We ran r2SCAN meta-GGA on ordered Sr₀.₅Ca₀.₅AuGa [P-3m1, No. 164] and found that its formation energy is -0.74 eV per atom.

We ran HSE06 hybrid DFT on the Sn_C defect in Si₂CN₄ [Aea2, No. 41] (1 in 4) and found that its substitution energy is 4.31 eV.

We ran optB88-vdW on TaZrHfTe₆ [Cm, No. 8] and found that its density of states within about 0.4 eV of the Fermi level is 0.477 states/eV per atom.

When SrCaSe2S2 [Pnc2] is calculated with DFT (PBEsol), the calculated band gap is 0.67 eV.

We ran PET-OMat-S (machine-learned potential) on the Ag₅Pd (100) surface [Cmmm, No. 65] (8.1 Å film) and found that its surface energy is 0.90 J/m².

We ran rVV10 on Ir substituting for Pb in alpha-PbO [P4/nmm] (1 in 16) and found that its net spin moment of the cell is 1.014 μB.

When the PdNa₂H₆ (111) surface [Fm-3m, No. 225] (16.7 Å film) is calculated with HSE12s (remark: doubtful: it includes the strain energy of another functional's geometry), the surface energy is 0.17 J/m².

When the Zn_Al defect (13-fold site) in β-Al₉Mn₃Si (1 in 18) is calculated with DFT-LDA (remark: doubtful: it includes the strain energy of another functional's geometry), the substitution energy is 0.36 eV.